Calculated properties

C7H8N4Te (#4) ((010)-plane biaxial strain: -2%) was studied in mBEEF (remark: doubtful), where its directional harmonic mean hole mass ⟨1/mh*⟩⁻¹ equals 6.106 m0. C26H12F6N2S4 (#2) was studied in TASK, where its directional harmonic mean hole mass ⟨1/mh*⟩⁻¹ equals 6.343 m0.